| Crystal | Symmetry | System | Theory | Remark | Result |
|---|---|---|---|---|---|
| rock-salt TiC | Fm-3m | Re-on-Ti substitution | PBEsol | not checked against measurements | relaxation volume -1.2 Å³; strain derivative of the formation energy under tensile biaxial strain in the (001) plane 32 meV/%; dE_f/dε (uniaxial stress ∥ [100], tensile ε > 0) 13 meV/% |
| O vacancy near the interface of SiO2 on both polar faces of 4H-SiC | - | a-SiO2/4H-SiC(000-1) C-face, interface 2, 3.8 Å into the a-SiO2, site bonded to 2 Si | r2SCAN | one site in one model; shallow levels aren't counted | favoured charge state with the Fermi energy at the 4H-SiC VBM 2 e; defect charge state with the Fermi level at the conduction band edge of 4H-SiC 0.00 e |
| Si | Fd-3m | (111) intrinsic stacking fault, normal strain of +3% across the plane (positive = tensile), σ⊥ held at the resulting value and its work included, one per 45 Å in a periodic cell | TASK on r²SCAN geometries | not checked against measurements; a shift away from the gap comes only from the repetition | calculated decrease in band gap 0.010 eV; VBM shift relative to the perfect crystal 0.054 eV; conduction band minimum relative to that of the pristine bulk 0.044 eV |
| aqueous-phase reaction in which peroxyacetic acid oxidizes the Si–H bond of the silicon model cluster Si(SiH3)(OH)2–H | - | 3 more waters included explicitly, 1 mol dm⁻³ etchant, oxidation proceeds stepwise | r²SCAN-D4/SMD//B3LYP-D4 | this method missed its lab check | ΔG of the reactant complex vs. separated reactants (25 °C) 7.4 kJ mol⁻¹; ΔG(separated reactants → TS1) for Si-O formation with 3 H transfers at 25 °C 53.3 kJ mol⁻¹; free-energy difference at 25 °C (first intermediate, an adduct, minus separated reactants) 40.6 kJ mol⁻¹; relative Gibbs energy of the adduct INT2 (25 °C, separated reactants as zero) 30.2 kJ mol⁻¹; Gibbs energy of the third transition state relative to the separated reactants (H-O forms, Si-H breaks, O-O breaks and 3 H transfers, 25 °C) 48.5 kJ/mol; Gibbs free energy change from the separated reactants to the product complex at 25 °C -436.2 kJ mol⁻¹ |
| gas-phase dissociation Te(tBu)2 → Te(tBu) + tBu | - | - | ωB97M-V//ωB97X-D3(BJ) | not checked against measurements | BDE at 0 K 1.90 eV |
| H interstitial in 2:2:1 (In:Ga:Zn) amorphous In-Ga-Zn oxide | - | 168-atom model no. 6 | r2SCAN | a learned potential made the glass; not checked against measurements; the RPA puts such levels lower in energy | Ec − E(+1/-1) between the ground-state sites of the two charge states (q = -1: hydride only) -0.96 eV; defect level +1/-1 below EC (positive = below the CBM), with each charge state at its minimum-energy site -0.70 eV |
| loss of one N atom from adsorbed NHN to the Mo(111) surface, leaving NH* and N* | - | - | r²SCAN+rVV10//rev-vdW-DF2 | not checked against measurements | ΔE_rxn (species adsorbed separately) -2.04 eV |
| AlN(0001), with NH2 on three in four of the top Al atoms and NH3 on the rest | - | reaction N-H* + MoO2(acac)2 → N-MoO2(acac)* + Hacac (MoO2(acac)2 = bis(acetylacetonato)dioxomolybdenum), 1.00 nm² cell, gas at 10 Pa | transition-state theory on r²SCAN+rVV10 | this method missed its lab check on sticking probabilities; a higher saddle may lie on the way; an unconfirmed saddle; an upper limit; crowded by its periodic images; from a constrained structure, not a true saddle; the polar slab has an unscreened field | Arrhenius activation energy of the reaction from the adsorbed state at 250 °C 1.83 eV; log10 of the forward prefactor in s⁻¹ at 250 °C, with the adsorbed state as the initial state 11.7; log10 k_fwd (k_fwd in s⁻¹, adsorbed reactant) at 250 °C -5.9 |
| rhombohedral YOF | R-3m | Mo on Y's site | DD-RSH-CAM | - | minimum Mo–O interatomic distance in charge state 0 2.06 Å; Mo displacement from the ideal lattice site, charge state 0 0.20 Å; minimum Mo–O interatomic distance in charge state -1 2.06 Å; Mo displacement from the ideal lattice site, charge state -1 0.73 Å; minimum Mo–O interatomic distance in charge state -2 2.07 Å; Mo displacement from the ideal lattice site, charge state -2 0.94 Å |
| InGaZnO4 | P2/m | W-on-Ga substitution, Ga and Zn ordered in rows, charge +3, atom: Ga with 4 O at 1.83 to 1.93 Å, 3.3 Å from the defect | PBEsol ΔSCF on r²SCAN geometries | such values missed their lab check, which had only other elements | EB(Ga 2p) − EB(Ga 2p, perfect crystal) 1.22 eV |
| oxidative attack by aqueous H2SO5 on the Ge–H bond of the Ge model cluster GeH(GeH3)2-H | - | 3 extra explicit H2O, preassociated etchant at 1 mol/L, concerted oxidation | LC-ωPBE-D3(BJ)/SMD//B3LYP-D4 | this method missed its lab check | ΔG of the reactant complex vs. separated reactants (25 °C) 21.9 kJ mol⁻¹; G(TS) − G(separated reactants) at 25 °C for forming Ge-O and H-O while breaking Ge-H and O-O 135.6 kJ mol⁻¹; Gibbs free energy change from the separated reactants to the product complex at 25 °C -375.4 kJ mol⁻¹ |
| hydroxylated monoclinic HfO2(-111) with 2.3 terminal and 2.3 bridging OH per nm², after adsorption of 4.6 HF per nm² | - | removal of one surface atom as HfF4(g), cell area 1.31 nm² | HSE06//r²SCAN+rVV10 | not checked against measurements; a rebuilt layer, which a real surface needn't reach; an upper bound | ΔE_rem (minimum over sites found, any ligands supplied by the surface) 6.99 eV |
| amorphous Si3N4 surface with 4.3 F atoms and 4.3 NH groups per nm² | - | reaction MoCl5 → MoCl4* + Cl* (opening one of the surface's Si-N bonds), supercell area of 1.16 nm² | rev-vdW-DF2//r²SCAN+rVV10 | not checked against measurements; its edge-sharing tetrahedra may be unusually reactive; one patch of a glass that a learned potential made; the slab has a lower form | final-state energy with products adsorbed, relative to reactants at infinite separation -0.71 eV |
| neutral Sc atom interacting with a neutral Ni atom in vacuum | - | lowest-energy state found, with respect to the isolated atoms | scalar-relativistic LDA | not checked against measurements | pair potential V(r) at r = 1.8 Å -4.557 eV |
| SiOCH, modeled as methylated amorphous SiO2 with 2.8 Si-CH3 and 1.4 OH per nm² | - | reaction O-H* + AlEt3 → O-AlEt2* + C2H6 (AlEt3 = triethylaluminium), 1.45 nm² supercell, gas pressure 10 Pa | transition-state theory on ωB97M-V//r²SCAN+rVV10 | r2SCAN+rVV10 missed its lab check on sticking probabilities; one patch of a glass that a learned potential made; the slab may have a lower form | Arrhenius activation energy of the reaction from the adsorbed state at 250 °C 0.36 eV; log10 k_fwd (k_fwd in s⁻¹, adsorbed reactant) at 250 °C 9.7; log10 of the backward rate constant (s⁻¹) at 250 °C -5.6; base-10 logarithm of the reactive sticking coefficient, 250 °C -0.2 |
| near-interface Si dangling bond backed by three Si, SiO2 on Si(001), model 3 | - | 0.8 Å into the Si from interface 2, total charge -1, reaction: Si-H + H in a bond of the channel → bare Si + H2 | HISS | one path at one site in one model; the bonds that change differ from those named; the products have a lower arrangement; the same calculation in HSE06 missed its lab check | energy of the final state relative to the neutral dangling bond alone, H2 in the gas and an electron at the conduction edge of Si 0.57 eV |
| one Cr atom on free-standing pristine graphene, at 4% biaxial tension | - | where it lands | r²SCAN+rVV10 | the spin state depends on the k-mesh | Hirshfeld atomic spin moment, Cr 5.25 μ_B; total magnetic moment 5.93 μ_B |
| H interstitial in 5:1:6 (In:Ga:Zn) amorphous In-Ga-Zn oxide | - | +1 charge, hydroxyl H on an O linked to In at 2.12, 2.14, 2.63 Å, next O at 1.85 Å from H | r2SCAN | a learned potential made the glass; this method's wavenumbers just missed their lab check | O-H stretching vibration wavenumber without anharmonic correction 3232 1/cm; length of the O–H bond 0.991 Å; H Bader charge 0.64 e |
| gas-phase dissociative electron attachment e⁻ + Ti(OMe)2 → Ti(OMe)⁻ + OCH3 | - | - | r²SCAN-D4//ωB97X-D3(BJ) | not checked against measurements | reaction threshold energy from thermochemistry at 0 K 4.27 eV |
| CsCl-type NiAl(110)/6.9 B atoms per nm²/CsCl-type NiAl(110) junction | - | layers listed bottom to top, close-packed directions aligned | LAK + Landauer transport | the same calculation in r2SCAN missed its lab check on sharp joins of pure metals; an idealized interface; a lower structure may exist | RA 0.717 fΩ m²; electron reflection coefficient R (mean) 42.4 %; area-normalized Landauer conductance 0.5905 ×10¹⁵ S/m² |
| In2O3 in the amorphous phase | - | In atom (bonded to 5 O at 2.03 to 2.20 Å), pristine, quenched model 4 | r²SCAN with semicore states | such values missed their lab check, which had only other elements; a learned potential made the glass | ¹¹⁵In C_Q 166 MHz |
| Ti(HBr)NBr2/TiN(100) with mixed N/Ti termination | - | - | rev-vdW-DF2 | a bond is so stretched that an adsorbate may be little more than its pieces; some starts fell apart, so it may be short-lived | Bader charge on the adsorbate (net) -0.78 e; work function change upon adsorption at one adsorbate per 1.07 nm² 0.90 eV; highest unscaled harmonic adsorbate frequency ω_max 1585 1/cm |
| [RuF4(H2O)2]⁻ dissolved in water | - | geometry: octahedral, multiplicity: 2 | ωB97M-V/SMD//B3LYP-D4 with no outer waters | - | IAO charge on Ru 1.50 e; mean IAO charge of the coordinated fluorine atoms -0.71 e; mean q_IAO per H₂O ligand 0.18 e; max q_IAO(H) 0.435 e; net spin population (α − β) on Ru 0.89 |
| gaseous MnI(CO) | - | name: carbonyliodomanganese | r²SCAN-D4//ωB97X-D3(BJ) | not checked against measurements | vertical ionization energy 7.58 eV; adiabatic ionisation potential (AIP) 7.34 eV; EA_ad 1.62 eV |